First-principles data

## α-cristobalite SiO₂(101) slab with single (Q3) silanols at a coverage of 4.9 nm⁻², C atom (in C2H6Si; bonded to 3 H and Si; one of 2 alike) of the adsorbed product of the step O-SiMe2(NMe2)* + H → O-SiMe2* + HNMe2 (earlier: SiMe2(NMe2)2 binds at O-H and loses NMe2 as HNMe2), surface coverage 0.61 nm⁻²
r²SCAN on r²SCAN+rVV10 geometries results
remark: the product may have lower forms
Bader effective charge of carbon in the ground state: -0.77 e
Bader charge of C with the core hole (hole charge included): -1.43 e
extra electrons in the adsorbate's Bader volumes with the core hole relative to the ground state (overestimate of charge transfer): 0.12
range of initial-state C 1s core-level shifts among like atoms (max − min): 0.08 eV